Calculated properties

Task: estimate the r2SCAN meta-GGA result for a Ga atom (bonded to 4 O; 3.91 Å from the defect) at an O vacancy holding one H (charge -1; as H on metal; the missing O was bonded to 2 In and 2 Zn; nearest metals Zn at 1.8 Å, In at 2.1 Å, Zn at 2.1 Å, In at 2.4 Å and Ga at 3.3 Å) in a-InGaZnO4 model prepared by cooling at 270 K/ps (remark: such values missed their lab check; a learned potential made the glass; it may ionize in a larger cell; metals trap two of the electrons, and in HSE06 such forms are almost never as stable as charge +1).
Answer: ⁷¹Ga C_Q 13.9 MHz and EFG asymmetry parameter η 0.25